compound	space group	system	functional	remark	mean electron mass [m_e]
Y₂HfGeO₇	Cm, no. 8	-	PBEsol	-	0.47
CdSn5S6	Pm	-	rVV10	doubtful	0.34
MnZnAsCl	Cm, no. 8	-	PBE+D3(BJ)	-	3.00
MgZrTa₂O₈	Cm, no. 8	-	PBEsol	-	1.42
RbTlMg₂F₆	P4/mmm, no. 123	-	LDA	doubtful	0.67
InGaAlN3	Cm	+2% uniaxial strain along [100]	PBE	-	0.15
α-germanium selenide	Pnma, no. 62	+1.5% uniaxial strain along [001], other dimensions held	r2SCAN+rVV10	-	0.26
Ba₂SrSi₆N₂O₁₂	P3, no. 143	at 6 GPa	PBEsol	-	0.50
LiKBr₂	P4/mmm, no. 123	-	PBE	-	0.42
Cs2MnSnTe4	Fddd	+3.6% uniaxial strain along [010]	PBE	-	0.35
BPO4	I222	-1.5% uniaxial strain along [100]	PBE+D3(BJ)	-	0.59
Li₂TaNbO₆	R3, no. 146	-	LDA	doubtful	1.16
MgCdZn2S4	Amm2	+3.6% biaxial strain in the (010) plane	WC	-	0.16
Pb₂HfTiO₆	Amm2, no. 38	-	PBE	doubtful	0.31
Pb₂ZrSnO₆	P4/mmm, no. 123	-	LDA	-	0.27
Ba₃Ti₂SnO₉	P4/mmm, no. 123	-	r2SCAN	-	0.71